Crystal  Space group  System  Functional  Remark  Result
monoclinic HfO2  P21/c  complex of a substitutional C impurity at the O site and a substitutional Si impurity at the Hf site, on O bonded to 4 Hf at 2.20 Å on average, magnetization 1 μB per cell at charge -1 and 0 μB per cell at charge -2  r2SCAN + one-dimensional multiphonon theory with HSE06 coupling  one charge is never the lowest (negative U); the host also self-traps holes; other routes probably dominate; such values missed their lab check badly, and real capture can be far faster  direct multiphonon hole capture cross-section at 300 K, charge state -2 8.3e-23 cm²
substrate-free ZrO2 film 6 cation layers thick, cut parallel to the (100) plane of the non-polar Pbcn crystal  -  hkl in the 5.0 × 5.6 × 5.2 Å cell setting, NH-for-O substitution at 1 per 29 Å² on each face  PBEsol on r2SCAN+rVV10 geometries  not checked against measurements; the Pbcn crystal isn't quite a minimum; the bare film is only metastable; it may have no barrier to the lower form; only metastable  E(products) − E(reactants) per O replaced by NH when the bare slab reacts with NH3 and liberates H2O 0.801 eV
α-cristobalite SiO2(101) with 4.9 single silanols per nm²  -  band of the symmetric C-H stretch of CH3 bonded to Si (3 modes per cell) at the reacting site before the step O-SiMe3* + Si2Cl6 → O-Si(SiCl3)Cl2* + SiMe3Cl (earlier: SiMe3(NMe2) binds at O-H and loses NMe2 as HNMe2; SiCl3 = trichlorosilyl), 1.6 nm² cell  rev-vdW-DF2  such values missed their lab check in r2SCAN+rVV10  intensity-weighted harmonic frequency ΣI_iω_i/ΣI_i 2931 cm^-1
pristine Pd(111)  -  C atom (bonded to H and 2 C, and to Pd of the surface) of intact adsorbed Ru(EtCp)2, θ = 0.95 nm⁻²  r2SCAN on r2SCAN+rVV10 geometries  partly dissociated, with a bond stretched by over 18%  atoms-in-molecules (AIM) charge on C in the ground state -0.07 e; Q_Bader of C (final state, incl. core-hole charge) -1.11 e; Bader electrons gained by the adsorbate upon core-hole creation (overestimates the charge transfer) 0.94
GaN  -  complex of a substitutional Li impurity at the Ga site and a substitutional Mn impurity at the Ga site, charge -1, Cs symmetry, local vibrational mode: the 4th highest of 7, in a phonon gap  r2SCAN meta-GGA  its lab check passed, but had no case like this  harmonic frequency shift on replacing the defect's ⁷Li with ⁶Li 8.2 cm^-1
SnO2 (P42/mnm) with Se on 3.12% of the O sites (1.7×10²¹ cm⁻³)  -  periodic array of neutral dopants, at the undoped r2SCAN lattice, site symmetry m, no spin-orbit coupling  HSE06 on r2SCAN geometries  not checked against measurements; another form is close in energy, and other methods may prefer it  doped-to-undoped conduction band velocity ratio at the filling level for one electron per dopant, corrected for supercell band folding 0.97; retained spectral weight (unfolded conduction band, at the level for 1 electron/dopant) 93 %; contribution of selenium orbitals to the conduction band at the hypothetical Fermi surface for one electron per dopant 2.5 %; projection of the pristine host conduction band onto the atom the dopant replaces, at the Fermi energy assuming one electron per dopant 1.5 %
MgO  Fm-3m  Na on Mg's site next to Na on Mg's site, charge -1, spin 1/2, about C2v symmetry, nucleus: Mg with 6 O at 2.07 to 2.19 Å, 4.49 Å from the atom with the most spin, mean of 2 alike  r2SCAN on HSE06 geometries  HSE06, which gave the structure, may spread the hole too far; the isotropic part lacks core polarization  ²⁵Mg Fermi contact term a_iso 0.92 MHz; anisotropic ²⁵Mg hyperfine coupling constant b (A∥ = a + 2b) -0.18 MHz
(111) surface of germanium with every outermost atom terminated by a single hydrogen atom  -  etch step (*Ge)GeF3 + HF(g) + HF(g) → *GeH + GeF4(g) + HF(g) (HF breaking the last Ge-Ge back bond, with a second HF as the proton's relay; once the site has reacted with 2 HF), 1.25 nm² slab model  RPBE//r2SCAN+rVV10  not checked against measurements  co-adsorption energy of the two reactant molecules (negative if bound) -0.31 eV; reaction energy ΔE at the most favourable site found (isolated reactants to isolated products) -0.22 eV